First-principles data

Task: estimate the r²SCAN result for HfZr3S8 (P-43m) (remark: doubtful).
Answer: hole effective mass (harmonic mean over directions) 0.901 m0

Q: What does PBEsol+D3(BJ) give for a two-dimensional structure of BiSbS₃ (+6% in-plane biaxial strain) (remark: doubtful: the gap is so narrow that the bands may be inverted)?
A: The hole effective mass (harmonic mean over directions) is 1.177 m0.

Task: estimate the SCAN result for SrSnO2 (P4mm) (remark: doubtful).
Answer: hole effective mass (harmonic mean over directions) 0.679 m0

Q: What does PBE give for LuAl3O6 (R3) (remark: doubtful)?
A: The hole effective mass (harmonic mean over directions) is 2.394 m0.